compound  symmetry  case  theory  remark  result
rhombohedral Ba$_2$LaO$_6$Ta  R-3  substitutional actinium on the barium site, 1/8 substitution  r2SCAN+rVV10+SOC  -  ΔE$_{sub}$ 0.76 eV
trigonal ordered PtS$_{1.5}$Se$_{0.5}$  P3m1  neutral copper at an interstitial site, 36-atom supercell, referenced to the pure elements  vdW-DF2  doubtful: it includes the strain energy of another functional's geometry  formation enthalpy 1.63 eV
hexagonal N$_2$TaY (11-20)  P6$_3$/mmc  7.9 Å slab  r2SCAN+SOC  -  electronic density of states near the Fermi level (within about 0.2 eV) 0.258 states/eV per atom
Pb4SeTe3  Pmmm  neutral Pb vacancy (site 1 of 3), 32-atom cell, from the pure elements  MACE-MPA-0 (machine-learned potential)  -  formation enthalpy 1.67 eV
U2Ni2Sn  P4/mbm  (100) surface, 10.0 Å film  DFT (LDA)  doubtful: it includes the strain energy of another functional's geometry  surface energy γ 1.92 J/m²
As$_2$Te$_3$  -  neutral arsenic-on-tellurium antisite defect (6-fold site) in a sheet, 35-atom supercell, As-rich conditions  DFT-r2SCAN  doubtful: the cells may differ in a second way, such as a distortion that only some of them made, so their differences needn't come from the stated change  formation enthalpy 0.68 eV
tetragonal ordered Mg$_{0.5}$Cd$_{0.25}$Zn$_{0.25}$O  I-42m  -  MACE-MPA-0 (machine-learned potential)  -  V/N 13.3 Å³ per atom
monoclinic As$_2$Ga$_3$In$_3$Sb$_4$  Cm  neutral indium-on-antimony antisite defect (next to 4 In), 36 atoms per supercell  DFT (LDA)  -  calculated highest occupied to lowest unoccupied eigenvalue gap 0.000 eV
monoclinic As$_2$La$_6$Sb$_3$Te  C2/m  -  HISS  -  electronic density of states near the Fermi level (within about 0.4 eV) 0.196 states/eV per atom
orthorhombic Cd$_2$HgTe$_3$ (100)  Pmn2$_1$  9.2 Å slab  r2SCAN+rVV10  -  ionisation energy 5.39 eV
monoclinic BaCuSbTe$_3$  P2$_1$/m  -  DFT-PBEsol  doubtful  harmonic average of the effective mass of holes over crystal directions 0.857 mₑ
trigonal Pt$_2$Si  P31m  substitutional rhenium on the platinum site (4-fold site), 1/18 substitution  DFT-PBEsol  -  ΔE$_{sub}$ 2.01 eV
CsInBr3  P-1  Se substituting for Br (site 1 of 3), 1 in 18  B1WC  -  calculated highest occupied to lowest unoccupied eigenvalue gap 1.379 eV; net spin magnetization integrated over the cell 1 Bohr magnetons; maximum atom-resolved spin moment 0.311 Bohr magnetons
trigonal Se$_8$SnTaTi$_2$  P3m1  neutral selenium-site vacancy (site 5 of 8), 36-atom supercell, referenced to the pure elements  rVV10  -  formation enthalpy 2.45 eV
MgZnTe2  I-42d  (110) surface, 20.0 Å film  DFT-r2SCAN  -  surface energy γ 0.35 J/m²
rhombohedral Ge$_5$Si$_8$Sn  R3m  neutral hydrogen at an interstitial site, 42 atoms per supercell  DFT-r2SCAN  -  maximum host-atom displacement 0.359 Å
Mg2CdHgTe2Se2  P1  -  DFT-r2SCAN  -  shear sound speed (polycrystalline) 1.690 km s⁻¹; Debye temperature derived from elastic moduli 180.2 K
tetragonal Au$_5$La$_4$Y (101)  P4/mmm  14.4 Å slab  DFT-HSE06  -  electronic density of states near the Fermi level (within about 0.2 eV) 0.585 states/eV per atom
orthorhombic Nb$_{13}$Ti$_3$  Amm2  -  DFT-r2SCAN  -  electronic density of states near the Fermi level (within about 0.4 eV) 1.453 states/eV per atom
Ba2NbIrO6  Fm-3m, No. 225  -  SOGGA11-X  -  calculated largest gap near E$_F$ 5.351 eV; calculated highest occupied to lowest unoccupied eigenvalue gap 5.351 eV
Al2ZrO5  Cmcm  -  DFT-HSE06  -  harmonic average of the effective mass of holes over crystal directions 1.094 mₑ
KPZn  -  thin (11-20)-oriented layer, thickness ~8 Å, Rb replacing the outermost K atoms  N12-SX  -  ionisation energy 3.70 eV
orthorhombic NiPY$_2$ (010)  Amm2  11.6 Å slab  MGGAC  -  work function φ 3.73 eV
Hf5NbRh4  P4/mmm  -  DFT-HSE06  -  calculated band gap 0.00 eV